Calculated properties

tetragonal LuMgPd<sub>2</sub> (space group P4/mmm, #123), wavelength: 633, thickness: 10 by DFT (PBEsol) => average C<sub>abs</sub>/V of a small sphere in water (λ = 700–1350 nm) 5.8 μm² per μm³, mean imaginary relative permittivity ε″ due to interband transitions in the 800–2500 nm range 24.2
orthorhombic O<sub>3</sub>PoSr (space group Pnma, #62) by DFT (r2SCAN) => computed energy band gap 0.8 eV
orthorhombic As<sub>2</sub>Ca<sub>2</sub>Mn (space group Cmc2<sub>1</sub>, #36) by DFT (r2SCAN) => largest principal effective mass of holes 3.81 m_0, energy separation between the highest and second-highest valence bands at the VBM k-point 0.05 eV, closest approach in energy of the next band to the lowest conduction band in the vicinity of the CBM 0.27 eV, minimum VB1–VB2 splitting over states near the VBM 0.01 eV
monoclinic Li<sub>4</sub>N<sub>4</sub>ScTa (space group P2/m, #10) by r²SCAN, averaged at 300 K => mean hole effective mass m<sub>h</sub>* 0.63 m_0
tetragonal Cl<sub>5</sub>Pb<sub>2</sub>Rb (space group I4/mcm, #140) by r²SCAN+rVV10 => density ρ 5.06 g/cm³, energy above the lowest-energy combination of other phases 6 meV atom⁻¹, cohesive energy E<sub>c</sub> 3.39 eV/atom; vs observed: Cl5Pb2Rb (monoclinic, P21/c): density 5.041 g/cm³
monoclinic As<sub>2</sub>H<sub>3</sub>LiO<sub>7</sub> (space group C2/m, #12) by DFT (r2SCAN) => magnetization M 0.0 μ_B/atom
monoclinic BiF<sub>6</sub>OTa (space group P2<sub>1</sub>, #4) by hybrid DFT (HSE06) => computed energy band gap 5.7 eV
orthorhombic ClNbO<sub>2</sub> (space group Ama2, #40) by optB86b-vdW => formation energy per atom -2.4 eV/atom
xenotime-type LuO<sub>4</sub>P, gap: HSE06, wavelength: 589, thickness: 500 by r²SCAN with independent particles and HSE06's gap, where absorption reaches 1 per μm => photon energy at α = 1 × 10⁴ cm⁻¹ 8.47 eV
tetragonal I<sub>2</sub>TeZn<sub>2</sub> (space group I-4m2, #119) by r²SCAN+rVV10 => magnetization M 0.0 μ_B/atom
monoclinic BaCClNS (space group P2<sub>1</sub>/m, #11) by HSE06, of the electrons alone, at long wavelengths => linear birefringence 0.284, index of refraction 1.765
triclinic F<sub>6</sub>H<sub>3</sub>N (space group P1, #1) by the Bethe-Salpeter equation (on r²SCAN's bands) => lowest singlet exciton binding energy from the Bethe–Salpeter equation 5.335 eV, energy of the first bright exciton relative to the lowest singlet exciton 0.000 meV, total oscillator strength of the lowest bright exciton 0.34 per nm³, polarization-maximized oscillator strength of the lowest bright excitonic transition 1.0 per nm³, exciton singlet–triplet splitting 1869.4 meV